Computed values

hexagonal GaTe (space group P63/mmc), holes
functional: HSE06 with spin–orbit coupling
Seebeck coefficient at 900 K and a carrier concentration of 1e+18 cm⁻³: 401 μV K⁻¹
Seebeck coefficient at 900 K and a carrier concentration of 1e+19 cm⁻³: 309 μV K⁻¹
Seebeck coefficient at 900 K and a carrier concentration of 1e+20 cm⁻³: 134 μV K⁻¹

V3BiO9 (space group C222_1, no. 20), conduction-band electrons
functional: r2SCAN with spin–orbit coupling
remark: The electrons are so heavy that they may hop rather than move in bands, which the calculation assumes
Seebeck coefficient at 900 K and a carrier concentration of 1e+18 cm⁻³: -783 μV K⁻¹
Seebeck coefficient at 900 K and a carrier concentration of 1e+19 cm⁻³: -585 μV K⁻¹
Seebeck coefficient at 900 K and a carrier concentration of 1e+20 cm⁻³: -386 μV K⁻¹
Seebeck coefficient at 900 K and a carrier concentration of 1e+21 cm⁻³: -185 μV K⁻¹

Ta3LaO9 (space group C2/m, no. 12), p-type transport
functional: r2SCAN with spin–orbit coupling
Seebeck coefficient at 900 K and a carrier concentration of 1e+18 cm⁻³: 807 μV K⁻¹
Seebeck coefficient at 900 K and a carrier concentration of 1e+19 cm⁻³: 608 μV K⁻¹
Seebeck coefficient at 900 K and a carrier concentration of 1e+20 cm⁻³: 410 μV K⁻¹
Seebeck coefficient at 900 K and a carrier concentration of 1e+21 cm⁻³: 214 μV K⁻¹

Ga3Sr3SbSi2O14 (space group P321, no. 150), conduction-band electrons
functional: r2SCAN with spin–orbit coupling
Seebeck coefficient at 900 K and a carrier concentration of 1e+18 cm⁻³: -533 μV K⁻¹
Seebeck coefficient at 900 K and a carrier concentration of 1e+19 cm⁻³: -336 μV K⁻¹
Seebeck coefficient at 900 K and a carrier concentration of 1e+20 cm⁻³: -155 μV K⁻¹

ilmenite-type zinc metatitanate (space group R-3, no. 148), conduction-band electrons
functional: HSE06 with spin–orbit coupling
Seebeck coefficient at 900 K and a carrier concentration of 1e+18 cm⁻³: -870 μV K⁻¹
Seebeck coefficient at 900 K and a carrier concentration of 1e+19 cm⁻³: -671 μV K⁻¹
Seebeck coefficient at 900 K and a carrier concentration of 1e+20 cm⁻³: -473 μV K⁻¹
Seebeck coefficient at 900 K and a carrier concentration of 1e+21 cm⁻³: -273 μV K⁻¹

Ca4LiB3N6 (space group Im-3m, no. 229), p-type transport
functional: r2SCAN with spin–orbit coupling
Seebeck coefficient at 900 K and a carrier concentration of 1e+18 cm⁻³: 713 μV K⁻¹
Seebeck coefficient at 900 K and a carrier concentration of 1e+19 cm⁻³: 514 μV K⁻¹
Seebeck coefficient at 900 K and a carrier concentration of 1e+20 cm⁻³: 319 μV K⁻¹
Seebeck coefficient at 900 K and a carrier concentration of 1e+21 cm⁻³: 142 μV K⁻¹

AgLa5Se8 (space group I-4, no. 82), p-type transport
functional: HSE06 with spin–orbit coupling
Seebeck coefficient at 900 K and a carrier concentration of 1e+18 cm⁻³: 734 μV K⁻¹
Seebeck coefficient at 900 K and a carrier concentration of 1e+19 cm⁻³: 536 μV K⁻¹
Seebeck coefficient at 900 K and a carrier concentration of 1e+20 cm⁻³: 337 μV K⁻¹
Seebeck coefficient at 900 K and a carrier concentration of 1e+21 cm⁻³: 140 μV K⁻¹

Li2NaAsO4 (space group Pmn2_1, no. 31), conduction-band electrons
functional: r2SCAN with spin–orbit coupling
Seebeck coefficient at 900 K and a carrier concentration of 1e+18 cm⁻³: -555 μV K⁻¹
Seebeck coefficient at 900 K and a carrier concentration of 1e+19 cm⁻³: -358 μV K⁻¹
Seebeck coefficient at 900 K and a carrier concentration of 1e+20 cm⁻³: -173 μV K⁻¹

CuYCaSe3 (space group Cmcm, no. 63), conduction-band electrons
functional: r2SCAN with spin–orbit coupling
Seebeck coefficient at 900 K and a carrier concentration of 1e+18 cm⁻³: -615 μV K⁻¹
Seebeck coefficient at 900 K and a carrier concentration of 1e+19 cm⁻³: -420 μV K⁻¹
Seebeck coefficient at 900 K and a carrier concentration of 1e+20 cm⁻³: -227 μV K⁻¹
Seebeck coefficient at 900 K and a carrier concentration of 1e+21 cm⁻³: -76 μV K⁻¹

SrCuScSe2S (space group Cmcm), holes
functional: HSE06 with spin–orbit coupling
Seebeck coefficient at 900 K and a carrier concentration of 1e+18 cm⁻³: 637 μV K⁻¹
Seebeck coefficient at 900 K and a carrier concentration of 1e+19 cm⁻³: 441 μV K⁻¹
Seebeck coefficient at 900 K and a carrier concentration of 1e+20 cm⁻³: 256 μV K⁻¹
Seebeck coefficient at 900 K and a carrier concentration of 1e+21 cm⁻³: 118 μV K⁻¹

hydroxylborite (Mg3BO6H3), p-type transport
functional: r2SCAN with spin–orbit coupling
remark: The holes are so heavy that they may hop rather than move in bands, which the calculation assumes
Seebeck coefficient at 900 K and a carrier concentration of 1e+18 cm⁻³: 910 μV K⁻¹
Seebeck coefficient at 900 K and a carrier concentration of 1e+19 cm⁻³: 712 μV K⁻¹
Seebeck coefficient at 900 K and a carrier concentration of 1e+20 cm⁻³: 513 μV K⁻¹
Seebeck coefficient at 900 K and a carrier concentration of 1e+21 cm⁻³: 312 μV K⁻¹

SnCa6O8 (space group Fm-3m, no. 225), p-type transport
functional: r2SCAN with spin–orbit coupling
Seebeck coefficient at 900 K and a carrier concentration of 1e+18 cm⁻³: 887 μV K⁻¹
Seebeck coefficient at 900 K and a carrier concentration of 1e+19 cm⁻³: 689 μV K⁻¹
Seebeck coefficient at 900 K and a carrier concentration of 1e+20 cm⁻³: 490 μV K⁻¹
Seebeck coefficient at 900 K and a carrier concentration of 1e+21 cm⁻³: 292 μV K⁻¹